{"formula": "monoclinic Co-Ni-Ir compound Co₂Ni₂Ir₅", "sg": "C2/m, #12", "xc": "r²SCAN", "shortest Co–Co bond length [Å]": 2.47, "shortest Ni–Ir bond length [Å]": 2.57, "shortest Co–Ir bond length [Å]": 2.61}
{"formula": "B1 radium sulfide", "xc": "r²SCAN+rVV10", "shortest Ra–S bond length [Å]": 3.29}
{"formula": "monoclinic radium magnesium antimonide Ra₃Mg₂Sb₄", "sg": "C2/m, #12", "xc": "r²SCAN+rVV10", "shortest Sb–Sb bond length [Å]": 2.85, "shortest Mg–Sb bond length [Å]": 2.87, "shortest Ra–Sb bond length [Å]": 3.54}
{"formula": "tetragonal Ba-Rh-Zn-In compound BaRhZnIn₂", "sg": "P4/mmm, #123", "xc": "r²SCAN", "shortest Rh–Zn bond length [Å]": 2.49, "shortest Rh–In bond length [Å]": 2.57, "shortest Ba–In bond length [Å]": 3.57}
{"formula": "tetragonal lithium copper magnesium fluoride LiCuMgF₆", "sg": "P4₂nm, #102", "xc": "r²SCAN", "shortest Cu–F bond length [Å]": 1.89, "shortest Mg–F bond length [Å]": 1.98, "shortest Li–F bond length [Å]": 2.00}
{"formula": "monoclinic As₂O₃ (diarsenic trioxide)", "sg": "C2, #5", "xc": "r²SCAN+rVV10", "shortest As–O bond length [Å]": 1.77}
{"formula": "tetragonal rubidium barium uranium sulfide Rb₂BaU₂S₇", "sg": "I4/mmm, #139", "xc": "r²SCAN+rVV10", "shortest U–S bond length [Å]": 2.45, "shortest Rb–S bond length [Å]": 3.32, "shortest Ba–S bond length [Å]": 3.50}
{"formula": "hexagonal Laves phase CaMg₂", "xc": "r²SCAN", "shortest Mg–Mg bond length [Å]": 3.08, "shortest Ca–Mg bond length [Å]": 3.61}